Simulation summary

crystal  space group  system  theory  remark  result
beta-gallia  C2/m  Cr replacing Ga (CrGa), charge +2, spin 1/2, on the Ga site with 4 O at a mean 1.84 Å, about Cs symmetry, nucleus: Ga with 6 O at 1.91 to 2.14 Å, 3.4 Å from the atom with the most spin, mean of 2 alike  PBEsol on HSE06 geometries  the isotropic part lacks core polarization  ⁶⁹Ga isotropic hyperfine coupling 7.87 MHz; b(⁶⁹Ga) (axial hf term, A∥ = a + 2b) 0.47 MHz
bare bixbyite In₂O₃(111) surface  -  reaction InCl3(THF)* + 3 H* (on O) → In vacancy holding 3 H + InCl3(THF)(g) at a top In atom (originally bonded to 5 O), periodic surface cell, 1.78 nm² in area  ωB97M-V//r2SCAN+rVV10  not checked against measurements; a state may be metastable; the last uptake includes an O atom's return to its site  energy cost of releasing the etch product from the surface into the gas phase 2.91 eV
surface-fluorinated monoclinic ZrO₂(1̄11) (F coverage: 18.0 atoms/nm²)  -  reaction Zr(CH3)* + 3 F* → Zr vacancy + ZrF3(CH3)(g) at a top Zr atom (originally bonded to already come out onto the surface, 6.4 Å from its site, and has 6 F), after surface restructuring, in a cell of 1.33 nm²  HSE06-D3(BJ)//r2SCAN+rVV10  not checked against measurements; includes a rearrangement of the surface; the surface has many rebuilt forms, and lower ones may exist; the surface is metastable, as it has a lower form  energy cost of releasing the etch product from the surface into the gas phase 2.20 eV
pair of neutral Se and Hf atoms in vacuum  -  lowest electronic state found, unrestricted calculation  scalar-relativistic r2SCAN  -  net number of unpaired spins at a separation of 0.35 Å 0.00; net number of unpaired spins at a separation of 0.4 Å 0.00; net number of unpaired spins at a separation of 0.45 Å 0.00; net number of unpaired spins at a separation of 0.5 Å 0.00; net number of unpaired spins at a separation of 0.6 Å 0.00; net number of unpaired spins at a separation of 0.7 Å 0.00